Calculated properties

Calculations on the second transition state in the aqueous cleavage of the Si-N bond of SiF2-NH in the ring SiF2NH(SiH2NH)3 (a cluster model of silicon nitride) by OH⁻ (3 further explicit waters, etchant at 1 mol/L, associative path; at this point: 2 H transfers) with B3LYP-D4/C-PCM yield a Si-N distance (bond to the leaving group) of 1.725 Å and a magnitude of the imaginary frequency of 582 cm-1.